compound & case & method & remark & reaction energy relative to isolated adsorbed species, without coadsorbate interactions [eV] \\
\hline
reaction SiOCH(CH2N(CH3)2)(CH3)* → dmap* + Si* on Ni/Si-terminated NiSi(111) precovered with 7.8 O per nm² & 1.16 nm² cell, dmap: 1-dimethylamino-2-propoxide & r2SCAN+rVV10//rev-vdW-DF2 & not checked against measurements; the surface itself rearranges; the layer rearranges into a lower form than its reference; the layer has a lower arrangement that the search missed; the search may have missed a lower arrangement of the layer & -0.42 \\
MoI* → Mo* + I* on Mo(321) & - & optB88-vdW//rev-vdW-DF2 & this method puts whole depositions too far uphill & 0.09 \\